Computed values

We ran PBEsol on ordered BaS<sub>0.75</sub>Te<sub>0.25</sub> in Pmmm and found that its volume is 34.3 Å³/atom. We ran BLYP on NiRhCo8 in P4/m and found that its E<sub>f</sub> is 0.02 eV/atom. We ran r²SCAN on CoTa<sub>2</sub> in I4/mcm (biaxially strained by -2% in the (001) plane) and found that its DOS within ~0.2 eV of E<sub>F</sub> is 0.821 states/eV per atom, its strain energy E<sub>s</sub> is 18.36 meV per atom and its average in-plane normal stress (+ tensile, − compressive) is -9.745 GPa. We ran BLYP on GeHfNZr in P-6m2 (keeping the HfZrSnN lattice) and found that its calculated VBM–CBM gap is 0.00 eV.